LDA predicts that the neutral N self-interstitial (N$_\text{i}$) in indium aluminum gallium nitride (In$_4$AlGaN$_6$) (Cm) (calculated in a cell of 36 atoms) has a net spin moment of the cell of 1.074 μB and a largest spin moment on one atom of 0.540 μB. PBE gives the V$_{N}^{0}$ defect (next to 4 Si) in ordered Ge$_{0.5}$Si$_{2.5}$N$_{4}$ (R$\bar{3}$m, No. 166) (28-atom cell) (remark: doubtful: the moment doesn't fit the electron count, so bands are partly filled on this k-mesh) a net spin moment of the cell of 0.616 μB and a largest spin moment on one atom of 0.114 μB. optB88-vdW gives a neutral Mg vacancy in KMgScN2 (P-4m2) (40-atom cell) a net spin moment of the cell of 2 μB and a largest spin moment on one atom of 0.195 μB. r2SCAN gives a neutral Mg vacancy in MgCdTe2 (P3m1) (36-atom cell) (remark: doubtful: the moment doesn't fit the electron count, so bands are partly filled on this k-mesh) a net spin moment of the cell of 1.496 μB and a largest spin moment on one atom of 0.172 μB. LAK gives the Hf$_{In}$ defect (site 1 of 2) in AlIn$_{2}$P$_{3}$ (P3m1, No. 156) (1 in 8) (remark: doubtful: the moment doesn't fit the electron count, so bands are partly filled on this k-mesh) a net spin moment of the cell of 0.899 μB and a largest spin moment on one atom of 0.383 μB. r2SCAN+D3(BJ) gives the V$_{Se}^{0}$ defect in ordered HfS$_{1.5}$Se$_{0.5}$ (P3m1, No. 156) (24-atom cell) a net spin moment of the cell of 0.000 μB and a largest spin moment on one atom of 0.000 μB. PBEsol gives the V$_{F}^{0}$ defect (3-fold site) in PbCl2-type CaF$_{2}$ (24-atom cell) a net spin moment of the cell of 1 μB and a largest spin moment on one atom of 0.035 μB. r2SCAN+D3(BJ) predicts that the V$_{In}^{0}$ defect (site 2 of 3) in ordered In$_{0.75}$Ga$_{0.25}$Se (P3m1, No. 156) (32-atom cell) (remark: doubtful: the moment doesn't fit the electron count, so bands are partly filled on this k-mesh) has a net spin moment of the cell of 0.777 μB and a largest spin moment on one atom of 0.154 μB. LDA+U gives a neutral O vacancy (next to 1 Ti) in Pb2ZrTiO6 (P4mm) (30-atom cell) (remark: doubtful) a net spin moment of the cell of 0.458 μB and a largest spin moment on one atom of 0.182 μB. AM05 gives the V$_{As}^{0}$ defect in Mg$_{2}$RbAsSe (I$\bar{4}$m2, No. 119) (under -1% of biaxial strain in the (001) plane (on the ordered crystal's own axes), 25-atom cell) (remark: doubtful) a net spin moment of the cell of 0.309 μB and a largest spin moment on one atom of 0.014 μB. LDA (VWN) gives the Ba$_{Y}$ defect in AlYO$_{3}$ (R$\bar{3}$c, No. 167) (25% Ba) a net spin moment of the cell of 0.985 μB and a largest spin moment on one atom of 0.198 μB. AM05 gives the Al$_{Ni}$ defect in ilmenite-type TiNiO$_{3}$ (1 in 8) a net spin moment of the cell of 13 μB and a largest spin moment on one atom of 1.423 μB. PBEsol gives the Mo$_{Ti}$ defect in Ru$_{2}$NbTi (Fm$\bar{3}$m, No. 225) (12.5% Mo) a net spin moment of the cell of 0.005 μB and a largest spin moment on one atom of 0.001 μB. HSE06 predicts that the Sb$_{S}$ defect (site 3 of 4) in Sn$_{3}$ZrS$_{8}$ (C2/m, No. 12) (12.5% Sb) (remark: doubtful) has a net spin moment of the cell of 0.000 μB and a largest spin moment on one atom of 0.000 μB. r2SCAN predicts that a neutral Cd-on-Ga antisite in Cd2InGa3O8 (R-3m) (28-atom cell) (remark: doubtful) has a net spin moment of the cell of 0.125 μB and a largest spin moment on one atom of 0.024 μB. PBEsol predicts that the In$_{Ge}$ defect (4-fold site) in ordered Sn$_{1.5}$Ge$_{1.5}$N$_{4}$ (R$\bar{3}$m, No. 166) (1 in 6) (remark: doubtful) has a net spin moment of the cell of 0.937 μB. PBEsol+U gives Mn substituting for Ag in delafossite AgRhO2 (R-3m) (25% Mn) (remark: doubtful: the moment doesn't fit the electron count, so bands are partly filled on this k-mesh) a net spin moment of the cell of 4.509 μB and a largest spin moment on one atom of 4.187 μB. PBEsol gives the V$_{In}^{0}$ defect in ordered InP$_{0.5}$As$_{0.5}$ (P$\bar{4}$m2, No. 115) (32-atom cell) (remark: doubtful: the moment doesn't fit the electron count, so bands are partly filled on this k-mesh) a net spin moment of the cell of 0.892 μB and a largest spin moment on one atom of 0.077 μB. PBEsol+D3(BJ)+U predicts that the Ga$_{Zn}$ defect (next to 2 S, 1 Se and 1 Te) in Zn$_{6}$SeS$_{2}$Te$_{3}$ (P31m, No. 157) (1 in 18) (remark: doubtful) has a net spin moment of the cell of 0.216 μB and a largest spin moment on one atom of 0.054 μB. PBEsol gives the V$_{N}^{0}$ defect in GeSi$_{2}$N$_{4}$ (I$\bar{4}$2d, No. 122) (28-atom cell) a net spin moment of the cell of 0.997 μB and a largest spin moment on one atom of 0.201 μB. WC predicts that the Bi$_{Ge}$ defect in ordered Ge$_{0.5}$Si$_{0.5}$O$_{2}$ (C222$_{1}$, No. 20) (1 in 4) has a net spin moment of the cell of 1 μB and a largest spin moment on one atom of 0.173 μB. r2SCAN+D3(BJ) gives the Si$_{Ga}$ defect in Al$_{2}$GaN$_{3}$ (P6$_{3}$mc, No. 186) (25% Si) (remark: doubtful) a net spin moment of the cell of 0.333 μB and a largest spin moment on one atom of 0.097 μB. LAK predicts that the V$_{Zn}^{0}$ defect in ordered Mg$_{0.5}$Zn$_{0.5}$O (P4/mmm, No. 123) (32-atom cell) (remark: doubtful: the moment doesn't fit the electron count, so bands are partly filled on this k-mesh) has a net spin moment of the cell of 1.776 μB and a largest spin moment on one atom of 0.129 μB. PBE gives neutral $\mathrm{V_{Au}}$ (4-fold site) in AuBr$_3$Cs perovskite (I4/mmm) (calculated in a cell of 30 atoms) a net spin moment of the cell of 1 μB and a largest spin moment on one atom of 0.233 μB.